compound; space group; system; functional; B_0 [GPa]
cubic HfBi; P2_13; -; HSE06; 105
Pd3Si; Pm-3m; on the lattice of Ni3Si; r2SCAN; 776